First-principles data

Ir3 Pt4 Rh1 Sc4 Zn4 (space group P4̄3m) was studied in MACE-MPA-0 (machine-learned potential), where its ΔEf equals -0.8 eV atom⁻¹.

Within HSE06, In4 Pt1 (space group Im3̄m) (remark: without LO-TO splitting) is found to have a maximum zone-center phonon frequency (no LO-TO splitting) of 194 cm^-1.

Ga4 Sc1 Y3 (space group Im3̄m) was studied in r2SCAN, where its density of states within about 0.2 eV of the Fermi energy equals 0.399 states/eV per atom.

Mo2VSi2 (space group P4/mbm) (+2.4% biaxial strain in the (001) plane, other dimensions held) was studied in LDA, where its calculated band gap Eg equals 0.0 eV.

Ba3 Mo1 O9 Y2 (space group P3̄m1) was studied in GW (G0W0 from r²SCAN), where its calculated band gap Eg equals 3.6 eV.

Al5 Ni4 Ti1 (space group P4/mmm) (+1% biaxial strain parallel to (001)) was studied in r2SCAN, where its volume per atom equals 13 Å³/atom.

TaTi2Se4Te2 (space group P3m1) was studied in r²SCAN+D3(BJ), where its unit-cell edge length a equals 3.551 Å, its unit-cell edge length c equals 20.17 Å, its D_calc equals 6.390 g/cm³, its nearest-neighbor distance averaged over all atoms equals 2.649 Å, its shortest center-to-vertex distance in the Ti coordination polyhedron equals 2.581 Å and its maximum first-shell Ti–neighbour separation r_max equals 2.594 Å.

Within SevenNet-l3i5 (machine-learned potential), CdHgS2 (space group R3m) (+0.75% biaxial strain in the (10-10) plane) is found to have a volume per atom of 27 Å³/atom.